First-principles data

Crystal & Symmetry & System & Theory & Remark & Result \\
\hline
SrMg$_{2}$Al$_{2}$ & Cm & - & PBEsol & doubtful: it includes the strain energy of another functional's geometry & formation energy -0.09 eV per atom \\
PdAu & R$\bar{3}$m & +2.4% biaxial strain in the (0001) plane, other dimensions held & PBEsol & without LO-TO splitting & highest zone-center phonon frequency 183 cm⁻¹ \\
NiCu$_{2}$Al$_{3}$ & P$\bar{3}$m1 & - & EAM (force field) & without LO-TO splitting & highest zone-center phonon frequency 275 cm⁻¹ \\
SnSi$_{2}$Ge$_{3}$ & P3m1 & -0.5% uniaxial strain along [0001] & SevenNet-l3i5 (machine-learned potential) & - & volume 24.1 Å³ per atom \\